DFT results

MACE-MPA-0 (machine-learned potential) gives tetragonal GdCo<sub>2</sub>Si<sub>2</sub> (space group I4/mmm, No. 139) ([001] axis strained uniaxially by -1.2%) an E<sub>strain</sub> of 0.898 meV/atom and a uniaxial tensile stress (negative in compression) of -1.599 GPa. PBE+D3(BJ) gives BeGeS3 (space group R3m) (-1.6% biaxial strain in the (0001) plane) an E<sub>strain</sub> of 7.815 meV/atom and a ⟨σ<sub>∥</sub>⟩ (tension positive) of -4.225 GPa. EDIP (force field) predicts that BC8 silicon (under biaxial strain of +3% in the (001) plane, other dimensions fixed) has an E<sub>strain</sub> of 27.00 meV/atom and a ⟨σ<sub>∥</sub>⟩ (tension positive) of 7.593 GPa. PET-OMAD-S (machine-learned potential) gives trigonal ordered Mg<sub>0.5</sub>Zn<sub>0.5</sub>O (space group P3m1, No. 156) (under biaxial strain of +3% in the (0001) plane, other dimensions fixed) an E<sub>strain</sub> of 19.19 meV/atom and a ⟨σ<sub>∥</sub>⟩ (tension positive) of 8.087 GPa. rigid-ion Morse (force field) predicts that rhombohedral zinc metasilicate (space group R32, No. 155) ([0001] axis strained uniaxially by -3%) has an E<sub>strain</sub> of 10.91 meV/atom and a uniaxial tensile stress (negative in compression) of -12.97 GPa. SevenNet-l3i5 (machine-learned potential) predicts that rhombohedral ordered Ge<sub>0.25</sub>Si<sub>0.75</sub> (space group R3m, No. 160) (under biaxial strain of +1.5% in the (0001) plane, other dimensions fixed) has an E<sub>strain</sub> of 5.910 meV/atom and a ⟨σ<sub>∥</sub>⟩ (tension positive) of 2.876 GPa. PET-OMat-S (machine-learned potential) predicts that a two-dimensional crystal of vanadium disulfide (in-plane uniaxial ε = +1.5%, ⊥ shortest lattice translation) has an E<sub>strain</sub> of 1.670 meV/atom and an in-plane uniaxial stress (+ tensile, − compressive) of 1.156 N/m. rigid-ion Morse (force field) predicts that GdScO3 (space group Pnma) (+2% biaxial strain in the (001) plane) has an E<sub>strain</sub> of 8.725 meV/atom and a ⟨σ<sub>∥</sub>⟩ (tension positive) of 5.319 GPa. PET-OMAD-S (machine-learned potential) predicts that Al (space group Fm-3m) (-2% uniaxial strain along [111]) has an E<sub>strain</sub> of 2.201 meV/atom and a uniaxial tensile stress (negative in compression) of -2.188 GPa. MACE-MPA-0+D3(BJ) (machine-learned potential) predicts that rock-salt silver(I) chloride ([110] axis strained uniaxially by -0.75%) has an E<sub>strain</sub> of 0.055 meV/atom and a uniaxial tensile stress (negative in compression) of -0.109 GPa. DFT-LDA gives rhombohedral silver orthoborate (space group R32, No. 155) ([0001] axis strained uniaxially by -1.2%) an E<sub>strain</sub> of 0.383 meV/atom and a uniaxial tensile stress (negative in compression) of -0.808 GPa. PBE+D3(BJ) predicts that rhombohedral bismuth(III) telluride (space group R-3m, No. 166) (+2% (0001) biaxial strain) has an E<sub>strain</sub> of 5.045 meV/atom and a ⟨σ<sub>∥</sub>⟩ (tension positive) of 1.183 GPa. DFT (PBEsol) predicts that rhombohedral ScIn<sub>2</sub>AlO<sub>6</sub> (space group R3, No. 146) ([1-100] axis strained uniaxially by +2%) has an E<sub>strain</sub> of 3.120 meV/atom and a uniaxial tensile stress (negative in compression) of 4.599 GPa. PET-OMAD-S (machine-learned potential) predicts that rhombohedral ordered In<sub>0.75</sub>Ga<sub>0.25</sub>As (space group R3m, No. 160) ([0001] axis strained uniaxially by +3.6%) has an E<sub>strain</sub> of 9.685 meV/atom and a uniaxial tensile stress (negative in compression) of 3.196 GPa. DFT (PBEsol) predicts that hexagonal zinc telluride (space group P6<sub>3</sub>mc, No. 186) (under uniaxial strain of +1% in the [0001] direction, other dimensions fixed) has an E<sub>strain</sub> of 0.586 meV/atom and a uniaxial tensile stress (negative in compression) of 0.963 GPa. DFT (PBEsol) predicts that orthorhombic TlCu<sub>2</sub>TaS<sub>4</sub> (space group Ama2, No. 40) (+1.2% (001) biaxial strain) has an E<sub>strain</sub> of 0.464 meV/atom and a ⟨σ<sub>∥</sub>⟩ (tension positive) of 0.409 GPa.